Within HISS, the (1 1 0) surface plane of AgAt in F-43m (9.4 Å film) is found to have an ionisation energy of 6.36 eV.